DFT results

tetragonal Ge1 O4 Si1 (space group I41md, tetragonal), ε_[001] = +2.25%, uniaxial by WC => directionally averaged hole effective mass (harmonic mean) 1.228 m_0
GaScO3 (space group Cm), +3.6% shear strain between [001] and [010] by rev-vdW-DF2 (remark: doubtful) => directionally averaged hole effective mass (harmonic mean) 2.119 m_0
monoclinic Br1 Cl3 Ni2 (space group C2/m, monoclinic), under biaxial strain of +3% in the (001) plane by rev-vdW-DF2 => directionally averaged hole effective mass (harmonic mean) 1.158 m_0, largest single-site spin moment (m_max) 1.435 μB, total energy per atom referenced to zero strain 11.43 meV/atom, average in-plane stress (tensile positive) 3.089 GPa
trigonal Al1 Ge2 S5 Sb1 (space group P3m1, trigonal) by rev-vdW-DF2 => directionally averaged hole effective mass (harmonic mean) 0.918 m_0